{"formula": "2H-WSSe", "sg": "P63mc", "case": "-1% biaxial strain in the (0001) plane", "xc": "optB88-vdW", "me* [m_0]": 0.51}
{"formula": "ordered MgHf0.5Zr0.5O3", "sg": "No. 225", "xc": "PBEsol", "me* [m_0]": 0.24}
{"formula": "TaNb2VO10", "sg": "Pm", "case": "+2% uniaxial strain along [010], other dimensions held", "xc": "r2SCAN", "remark": "doubtful", "me* [m_0]": 2.34}
{"formula": "KBiZr2O6", "sg": "No. 123", "xc": "LDA", "me* [m_0]": 0.42}
{"formula": "ordered K0.5Li0.5NbO3", "sg": "No. 160", "case": "under biaxial strain of -0.8% in the (0001) plane", "xc": "PBEsol", "me* [m_0]": 1.85}
{"formula": "GeBi4Te7", "sg": "P-3m1", "case": "+3% biaxial strain in the (0001) plane, other dimensions held", "xc": "rev-vdW-DF2", "me* [m_0]": 0.12, "experiment": "GeBi4Te7 (P-3m1): electron mass = 0.27 m_e (conductivity mass, strongly degenerate n-type, reflectivity)"}
{"formula": "BiSbSeTe2", "case": "sheet, +4.5% uniaxial strain in its plane, at right angles to a shortest lattice vector", "xc": "PBE+D3(BJ)", "me* [m_0]": 0.10}
{"formula": "ordered MgGe0.5Si0.5N2", "sg": "No. 4", "xc": "PBEsol", "me* [m_0]": 0.31}
{"formula": "ordered Sc0.5In0.5N", "sg": "No. 166", "xc": "PBEsol", "me* [m_0]": 0.69}
{"formula": "Ca2AsBr", "sg": "No. 187", "xc": "PBEsol", "me* [m_0]": 0.25}
{"formula": "Ga3P2As", "sg": "No. 9", "case": "under biaxial strain of -3% in the (001) plane", "xc": "PBEsol", "remark": "doubtful", "me* [m_0]": 0.35}
{"formula": "Si3GeO8", "sg": "P2", "xc": "PBEsol", "me* [m_0]": 0.43}